{"compound": "trigonal TaMoTiSe6", "space_group": "P3m1", "method": "HISS", "mean density of states in a window of roughly ±0.2 eV centred on E_F [states/eV per atom]": 0.325}